We ran r2SCAN on cubic La6Sb4O12Te3 in #227 (at 600 K) and found that its phonon frequency below which 50% of the heat is carried is 32 1/cm and its phonon frequency below which 90% of the heat is carried is 82 1/cm.

When hexagonal BN in #187 (at 300 K) is calculated with r2SCAN+rVV10, the phonon frequency below which 50% of the heat is carried is 253 1/cm and the phonon frequency below which 90% of the heat is carried is 706 1/cm.

When tetragonal RbNaO in #129 (at 300 K) is calculated with r2SCAN, the phonon frequency below which 50% of the heat is carried is 89 1/cm and the phonon frequency below which 90% of the heat is carried is 268 1/cm.

When monoclinic Ta2PdSe2S4 in #12 (at 600 K) is calculated with r2SCAN+rVV10, the phonon frequency below which 50% of the heat is carried is 46 1/cm and the phonon frequency below which 90% of the heat is carried is 126 1/cm.

We ran r2SCAN on orthorhombic NaLa(CO3)2 in #26 (at 300 K) and found that its phonon frequency below which 50% of the heat is carried is 53 1/cm and its phonon frequency below which 90% of the heat is carried is 162 1/cm.

We ran r2SCAN on monoclinic Na2SnTeO6 in #14 (at 300 K) and found that its phonon frequency below which 50% of the heat is carried is 79 1/cm and its phonon frequency below which 90% of the heat is carried is 223 1/cm.

When ilmenite-type LiNbO3 (at 300 K) is calculated with r2SCAN, the phonon frequency below which 50% of the heat is carried is 80 1/cm and the phonon frequency below which 90% of the heat is carried is 314 1/cm.

We ran r2SCAN on triclinic Ca2ZrTiGe2O10 in #2 (at 300 K) and found that its phonon frequency below which 50% of the heat is carried is 74 1/cm and its phonon frequency below which 90% of the heat is carried is 353 1/cm.

When Y5Ge3 in P63/mcm (at 300 K) is calculated with r2SCAN, the phonon frequency below which 50% of the heat is carried is 65 1/cm and the phonon frequency below which 90% of the heat is carried is 141 1/cm.

We ran r2SCAN on orthorhombic Nd2S3 (at 300 K) and found that its phonon frequency below which 50% of the heat is carried is 49 1/cm and its phonon frequency below which 90% of the heat is carried is 125 1/cm.

We ran r2SCAN on trigonal ZnS in #156 (at 600 K) and found that its phonon frequency below which 50% of the heat is carried is 54 1/cm and its phonon frequency below which 90% of the heat is carried is 106 1/cm.

When triclinic ScPS4 in #2 (at 600 K) is calculated with r2SCAN+rVV10, the phonon frequency below which 50% of the heat is carried is 43 1/cm and the phonon frequency below which 90% of the heat is carried is 132 1/cm.

We ran r2SCAN+U on MgMnGa2O6 in R3 (at 600 K) and found that its phonon frequency below which 50% of the heat is carried is 84 1/cm and its phonon frequency below which 90% of the heat is carried is 175 1/cm.

We ran r2SCAN on hexagonal Dy3NiGaS7 in #173 (at 600 K) and found that its phonon frequency below which 50% of the heat is carried is 35 1/cm and its phonon frequency below which 90% of the heat is carried is 87 1/cm.

We ran r2SCAN+U on rhombohedral NiSnO3 in #161 (at 600 K) and found that its phonon frequency below which 50% of the heat is carried is 70 1/cm and its phonon frequency below which 90% of the heat is carried is 206 1/cm.

When 2H-CuScO2 in P63/mmc (at 300 K) is calculated with r2SCAN, the phonon frequency below which 50% of the heat is carried is 67 1/cm and the phonon frequency below which 90% of the heat is carried is 235 1/cm.